Simulation summary

HSE06, with r²SCAN's spin-orbit correction predicts that Sn2WO5 (space group P21/c) has a calculated energy gap of the photodiode's absorbing layer of 2.83 eV.